r²SCAN gives Al<sub>3</sub>V<sub>3</sub>O<sub>8</sub> (R-3m) (species: O2) an energy to give off O2 of 9.18 eV per molecule and a mass that the first step gives off as O2 of 13.8 %.

r2SCAN+U gives MgW4O12 (P1) (remark: the crystal is unstable) an energy to give off O2 of 4.55 eV per molecule.

r2SCAN+U predicts that Cs<sub>2</sub>CrO<sub>4</sub> (Pnma) (species: O2) has an energy to give off O2 of 5.24 eV per molecule and a mass that the first step gives off as O2 of 3.5 %.

r²SCAN gives Tl<sub>2</sub>Ru<sub>2</sub>O<sub>7</sub> pyrochlore an energy to give off O2 of 0.90 eV per molecule and a mass that the first step gives off as O2 of 0.7 %.

r2SCAN+U predicts that La<sub>2</sub>ZnNiO<sub>6</sub> (P2<sub>1</sub>/c) (remark: the crystal is unstable) has an energy to give off O2 of 1.07 eV per molecule.

r²SCAN predicts that Pb2Ru2O7 (Fd-3m) (remark: the crystal is unstable) has an energy to give off O2 of -0.69 eV per molecule.

r2SCAN+U gives Rb<sub>2</sub>CoWTe<sub>2</sub>O<sub>12</sub> (C2/m) (remark: the crystal is unstable) an energy to give off O2 of -1.31 eV per molecule.

r²SCAN gives K<sub>2</sub>CdOsO<sub>6</sub> (Fm-3m) (remark: the crystal is unstable) an energy to give off O2 of 1.35 eV per molecule.

r2SCAN+U predicts that Sr<sub>6</sub>ZnFe<sub>2</sub>WO<sub>14</sub> (C2) (remark: the crystal is unstable) has an energy to give off O2 of -1.09 eV per molecule.

r²SCAN gives PaVO<sub>5</sub> (Pba2) an energy to give off O2 of 3.46 eV per molecule and a mass that the first step gives off as O2 of 1.5 %.

r²SCAN gives Dy<sub>5</sub>Os<sub>2</sub>O<sub>12</sub> (C2/m) (remark: the crystal is unstable) an energy to give off O2 of 2.90 eV per molecule.

r²SCAN gives pyrochlore Nd<sub>2</sub>Ir<sub>2</sub>O<sub>7</sub> (species: O2) an energy to give off O2 of 2.85 eV per molecule and a mass that the first step gives off as O2 of 4.5 %.